DD-PBE0 on HSE06 geometries predicts that the magnesium–oxygen complex (Mg<sub>Si</sub>–O<sub>i</sub>) in 4H-silicon carbide (space group #186) (4H polytype, charge -1, spin 1/2, on the quasi-cubic site of Si, about Cs symmetry, nucleus: Si with 4 C at 1.85 to 1.89 Å, 4.46 Å from the atom with the most spin, mean of 2 alike) has a spin-up minus spin-down electron count in the atom's Voronoi cell of 0.008 electrons.
PBEsol on HSE06 geometries predicts that the lutetium–titanium complex (Lu<sub>Hf</sub>–Ti<sub>Hf</sub>) in monoclinic hafnium oxide (space group #14) (charge 0, spin 1/2, about C1 symmetry, nucleus: Hf with 7 O at 2.04 to 2.23 Å, 2.23 Å from the atom with the most spin) has a spin-up minus spin-down electron count in the atom's Voronoi cell of -0.009 electrons.
r²SCAN on HSE06 geometries predicts that the germanium–copper complex (Ge<sub>Si</sub>–Cu<sub>i</sub>) in c-silicon (charge 0, spin 1/2, about C2v symmetry, nucleus: Si with 4 Si at 2.36 Å, 4.71 Å from the atom with the most spin, mean of 2 alike) (remark: probably depends on the cell's size) has a spin-up minus spin-down electron count in the atom's Voronoi cell of 0.004 electrons.